LAK on r2SCAN geometries gives an In atom (neighbours O at 2.11, 2.17, 2.19, 2.19, 2.22 and 2.23 Å; nearest metal Ga at 3.02 Å; 3.42 Å from the defect) at interstitial H (charge 0; as H on metal; nearest metals Ga at 1.9 Å, Zn at 2.6 Å, Ga at 2.7 Å, Ga at 2.8 Å and In at 2.9 Å) in amorphous In-Ga-Zn-O (In:Ga:Zn = 2:1:1) (remark: a learned potential made the glass; the isotropic part lacks core polarization; this form is never the stable one in HSE06) a Fermi contact term for ¹¹⁵In of -48.2 MHz, a ¹¹⁵In hyperfine interaction along the principal axis of weakest coupling of -46.7 MHz, a middle eigenvalue of the In-115 hyperfine matrix (ordered by magnitude) of -47.6 MHz and a principal hyperfine parameter Aii of ¹¹⁵In (largest in magnitude) of -50.1 MHz.
HSE06 on r2SCAN geometries predicts that a Zn atom (neighbours O at 1.90, 1.98 and 1.98 Å; H at 1.76 Å; nearest metal Zn at 2.99 Å; 1.76 Å from the defect) at an O vacancy holding one H (charge -1; as H on metal; the missing O was bonded to 2 In and 2 Zn; nearest metals Zn at 1.9 Å, In at 1.9 Å, Zn at 2.3 Å, In at 2.6 Å and Zn at 3.7 Å) in amorphous In-Ga-Zn-O (In:Ga:Zn = 2:1:3) (remark: such values missed their lab check; a learned potential made the glass; it may ionize in a larger cell; metals trap two of the electrons, and in HSE06 such forms are almost never as stable as charge +1) has a ⁶⁷Zn quadrupole coupling C_Q (eQV_zz/h) of 24.6 MHz and a ηQ of 0.85.
scalar-relativistic r2SCAN gives a neutral Rb atom interacting with a neutral Tl atom in vacuum (lowest electronic state found, unrestricted calculation) a Nα − Nβ at R = 1.4 Å of 2, a Nα − Nβ at R = 1.5 Å of 2, a Nα − Nβ at R = 1.6 Å of 2, a Nα − Nβ at R = 1.8 Å of 2, a Nα − Nβ at R = 2 Å of 2 and a Nα − Nβ at R = 2.2 Å of 2.
DD-PBE0 on HSE06 geometries gives a vacancy of O next to a vacancy of O in alpha-quartz SiO2 (P3221) (charge +1, spin 1/2, about C1 symmetry, nucleus: Si with 2 O at 1.64 Å and 1 Si at 2.41 Å, with the most spin) (remark: this charge is never the stable one; the isotropic part lacks core polarization) a Fermi-contact hyperfine coupling a for silicon-29 of -736 MHz and an axial component b of the ²⁹Si hyperfine tensor (A∥ = a + 2b) of -66.0 MHz.
PBEsol on r2SCAN geometries gives Co diffusion by exchange with a vacancy in Os (No. 194) (occupying the Os lattice site, associated with a missing Os atom) (remark: not checked against measurements) an in-plane migration barrier, (001) plane of 2.87 eV, an upper bound on the 3D migration barrier of 2.99 eV, a highest saddle-point energy for solute jumps, relative to the most stable solute–vacancy pair of 2.21 eV and a vacancy–solute binding energy, positive for attraction of 0.14 eV.
GGA-PBEsol predicts that Re2SbO6 (No. 15) (structure optimized with r2SCAN, axes chosen so that a > c > b) has a mean Fermi velocity vF of 3.65 ×10⁵ m/s.
harmonic transition-state theory on RPBE//rev-vdW-DF2 predicts that the reaction HCHO* → HCO* + H* on Rh(111) has a log10(k1/s⁻¹), forward step, T = 200 °C of 13.0, a log10(k1/s⁻¹), forward step, T = 300 °C of 13.0, a log10(k1/s⁻¹), forward step, T = 400 °C of 13.1, a log₁₀(k_−1/s⁻¹), reverse step, per site with θ = 1 for each reacting adsorbate, T = 300 °C of 7.3 and a log10 of the reactive sticking coefficient at 300 °C of -1.9.
r2SCAN+rVV10 predicts that the reaction P (adatom) + Si (top layer) → P (top layer) + Si (adatom) (incorporation of an adatom) on clean Si(001)-(2×1) surface, εxx = εyy = +1.5% (2.44 nm² surface cell) has an average P-surface bond length for an adsorbed P atom of 2.28 Å and an average P–host bond length for P in the top layer of 2.31 Å.
a collision-limit estimate on PBE0-D3(BJ) gives the gas-phase reaction [Al(OMe)3]2 → 2 Al(OMe)3 (remark: not checked against measurements) a log10 of an upper bound on the high-pressure rate constant in s⁻¹ at 200 °C of -9.6, a log10 of an upper bound on the high-pressure rate constant in s⁻¹ at 300 °C of -4.5 and a log10 of an upper bound on the high-pressure rate constant in s⁻¹ at 400 °C of -1.0.
rev-vdW-DF2 with HSE06 band edges predicts that Ta on Al's site in wurtzite AlN (P63mc) (with the pure elements as reservoirs) (remark: not checked against measurements) has an E_form (EF at midgap) of 2.87 eV and a defect charge state q (EF at midgap) of 2 e.
CCSD(T)//ωB97X-D3(BJ) predicts that dissociative electron attachment to gas-phase C2HF3 yielding H⁻ and C2F3 (parent molecule: trifluoroethylene) (remark: not checked against measurements) has a thermodynamic energy threshold E_thr at 0 K of 4.30 eV.
HISS gives a C interstitial defect in monoclinic Ga2O3 (net spin moment: 1 μB for charge +3, 0 μB for charge +2, metastable defect configuration for charge +2) (remark: one charge is never the lowest (negative U); a lower electronic state was found; one vibration describes it poorly; the host also self-traps holes; such barriers missed their lab check, and real ones can be far lower) an Eb,p (classical, CC diagram, q = +2 before capture) of 0.06 eV and a Marcus hole-capture barrier, q = +2 of 0.02 eV.
CCSD(T)//ωB97X-D3(BJ) predicts that the gas-phase dissociative electron attachment e⁻ + GaMe2(SMe) → GaMe(SMe)⁻ + CH3 (remark: not checked against measurements) has a thermodynamic energy threshold E_thr at 0 K of 1.54 eV.
PBE0-D3(BJ) predicts that the gas-phase reaction Co(CO)2(NO)(py) → Co(CO)2(NO) + pyridine (py: pyridine) has a Co-N bond distance to the departing ligand in the reactant complex of 2.048 Å, a sum of Wiberg-Mayer bond orders to the leaving ligand of 0.23, a relaxed force constant of the cleaved bond, before cleavage of 109 N/m, a Σq_Bader over the atoms of the leaving ligand, reactant state of 0.09 e and an electronic dissociation energy to unrelaxed fragments of 124 kJ mol⁻¹.
LAK on r2SCAN geometries gives an H atom (neighbours Zn at 2.03 Å (which has 4 O), Zn at 2.06 Å (4 O); nearest O at 2.22 and 2.51 Å) with the most spin in its sphere at interstitial H (charge 0; as H on metal; nearest metals Zn at 2.0 Å, Zn at 2.1 Å, Ga at 2.8 Å, Zn at 2.9 Å and Ga at 3.0 Å) in amorphous In-Ga-Zn-O (In:Ga:Zn = 2:2:1) (remark: a learned potential made the glass; this form is never the stable one in HSE06) a ¹H isotropic hyperfine coupling constant of 1179 MHz, a ¹H HFCC (smallest-magnitude principal component) of 1175 MHz, a principal value of A(¹H) with the second-largest magnitude of 1179 MHz and a ¹H hyperfine coupling tensor principal component (largest in magnitude) of 1182 MHz.
HSE06 on r2SCAN geometries gives GaAs (F-43m) with Te replacing 3.12% of the As atoms (6.9×10²⁰ cm⁻³) (neutral dopants in a periodic supercell, undoped r2SCAN lattice parameters, without SOC) (remark: not checked against measurements) a relative band velocity at EF (doped/undoped, with the dopant-array band-folding correction) of 1, a spectral weight retained by the unfolded band at EF of 98 %, a Te-derived fraction of the band at the Fermi level EF of 1.9 % and a projected weight of the undoped band on the atom to be replaced, at the Fermi surface of 1.3 %.
r²SCAN predicts that an O vacancy binding two H atoms in amorphous In-Ga-O (In:Ga = 1:1) (site mean, EF set to the CBM, μ values = ½E(O2) and ½E(H2)) (remark: a learned potential made the glass; not checked against measurements) has a ΔEf (charge +2) of 2.84 eV and a ΔEf (charge 0) of 4.10 eV.
ωB97M-V/SMD//B3LYP-D4 gives the oxidation of the Si-Si linkage in SiH(SiH3)2-SiH3 (a molecular model of silicon) in aqueous media with Cl2 as the oxidant (one-step oxidation, [etchant] = 1 M, 3 extra explicit H2O) (remark: this method missed its lab check) a ΔG‡ at 25 °C (maximum rise in G from the reactants or any prior minimum) of 99.1 kJ mol⁻¹, a log10 of the per-bond transition state theory rate in s⁻¹ at 25 °C in 1 M etchant of -4.6 and a log k2 (Eyring, per bond, k2 in M⁻¹ s⁻¹, 25 °C, infinite dilution) of -4.6.
CCSD(T)//ωB97M-V gives the gas-phase reaction Hf(OEt)4 → HfH(OEt)3 + MeCHO (remark: not checked against measurements; the saddle lies below the separated products) a Δ‡H at 298 K (one step) of 210.7 kJ mol⁻¹.
HSE06 on r2SCAN geometries predicts that an In atom (bonded to 5 O; 3.55 Å from the defect) at an O vacancy holding two H (charge 0; as two H on metals; the missing O was bonded to 3 In; nearest metals In at 2.0 Å, In at 2.3 Å, In at 2.8 Å, Zn at 3.5 Å and Zn at 3.6 Å) in amorphous In-Zn-O with In:Zn = 1:5 (remark: such values missed their lab check, which had only other elements; a learned potential made the glass) has a ¹¹⁵In NMR quadrupolar coupling parameter C_Q of 245 MHz.
r2SCAN+rVV10 gives tetrakis(dimethylamido)hafnium adsorbed on a full inhibitor layer of (dimethylamino)trimethylsilane (bound by SiMe3(NMe2) → SiC3H9* + C2H6N*; 1.3 per nm²), less one molecule per cell, on clean C54-TiSi2(001) (1.57 nm² supercell) (remark: not checked against measurements; the inhibitors move aside, over an unknown barrier; the slab has a lower form) a ΔE_ads for the molecularly adsorbed state (negative = stable) of -2.94 eV.
r2SCAN+rVV10//rev-vdW-DF2 gives the reaction SiF(CH3)2* → Si(CH3)2* + F* on W(110) (remark: the same calculation in rev-vdW-DF2 missed its lab check) an energy barrier for the surface reaction from the adsorbed initial state of 0.48 eV.
GGA-PBEsol gives P42/nmc-phase HfO2 (tetragonal) (epitaxially strained to the (001) plane of the polar phase at -3% biaxial strain, in its own lowest-energy orientation) (remark: the same calculation in r2SCAN+rVV10 missed its lab check) an orientationally averaged static dielectric constant, clamped cell of 55.1, a static εzz at fixed strain (z along both the film normal and the fourfold axis) of 17.5, a smallest eigenvalue of the static εr tensor at zero strain change of 17.5, an intermediate principal static dielectric constant (strain-clamped) of 62.3 and a largest principal static relative permittivity ε^S of 85.7.
GGA-PBEsol predicts that substitutional Mg on the In site in ZnInGaO4 (No. 160) (ordered cell, defect charge +1) has a Mg–O distance (6th nearest O atom) of 2.18 Å and a k_stretch(Mg–O) for the 6th nearest O of 0.4 eV/Å².
r2SCAN-D4//ωB97X-D3(BJ) gives the gas-phase dissociative ionization e⁻ + Hf(MeCp)2Me(OMe) → Hf(MeCp)2(OMe)⁺ + CH3 + 2 e⁻ (remark: not checked against measurements) a thermodynamic energy threshold E_thr at 0 K of 7.93 eV.
RPBE predicts that interstitial B solute at the symmetric tilt grain boundary of C11b WSi2 with boundary plane (112) and tilt axis [1-10] (one segregated atom for every 0.82 nm² of boundary) (remark: not checked against measurements) has a solute-induced change in the work of separation per solute atom in the Rice-Wang model, solute staying where cleavage leaves it (negative = embrittling) of -0.03 eV.
r2SCAN+rVV10 on r2SCAN geometries gives an extra Mg atom in phosphosilicate glass with one P to eight Si (in charge state +2, EF = (E_VBM + E_CBM)/2, averaged over the most favourable site per cell) (remark: not checked against measurements; the glass is a bond-switching model) an insertion energy relative to bulk Mg of -0.75 eV and a solution energy relative to a free Mg atom of -2.56 eV.
r2SCAN ΔSCF predicts that the complex formed by an O monovacancy and a Si monovacancy in zircon-type HfSiO4 (charge -2, atom: O with 2 Hf at 1.92 to 1.99 Å, 1.7 Å from the defect) (remark: such values missed their lab check) has a ΔBE(O 1s) vs. defect-free bulk of -3.05 eV, an initial-state contribution to the O 1s core-level shift relative to the perfect crystal of -2.48 eV and a core-hole screening component of the oxygen 1s XPS chemical shift vs. the defect-free crystal of -0.57 eV.
scalar-relativistic r2SCAN predicts that a neutral As atom interacting with a neutral In atom in vacuum (lowest state found, V(r)/(Z_1Z_2e²/4πε_0r)) (remark: not checked against measurements) has a screening function χ at an internuclear separation of 2.2 Å of -0.000109 and a screening function χ at an internuclear separation of 2.4 Å of -0.000175.
r2SCAN-D4//ωB97X-D3(BJ) predicts that the unimolecular decomposition of AsFBr2(g) to AsFBr(g) and Br(g) (remark: not checked against measurements) has a bond dissociation energy at 0 K of 2.77 eV.
HSE06 ΔSCF on r2SCAN+rVV10 geometries gives a C atom (in C5H7O2; bonded to 3 H and C; one of 2 alike) of reacted acetylacetone (enol) (split into C5H7O2 (on Zn) and H (on O)) on hydroxylated wurtzite ZnO(0001) surface with 5.6 OH per nm² in bridge sites (θ = 0.92 nm⁻²) (remark: the slab has an unscreened polarization field; the slab's own field lowers the top's lines by roughly 0.2 eV against the substrate's; other products may be lower) a C 1s BE (vs. E_vac of the adsorbate-free surface, one-point calibration to experiment) of 289.07 eV.
LAK + Boltzmann transport with a constant mean free path gives OsSi2 (No. 12) (structure optimized with r2SCAN, axes chosen so that a > c > b) (remark: the same calculation in r2SCAN missed its lab check; its Fermi surface is small, so slight doping could change this greatly; it has a gap, or nearly one, in some functional, so may be no metal; a component's sign depends on the scattering that is assumed; so anisotropic that a polycrystal's value can lie far from the mean) an orientation-averaged normal Hall coefficient at 295 K (low field, negative for n-type conduction) of -8.56 ×10⁻¹⁰ m³/C.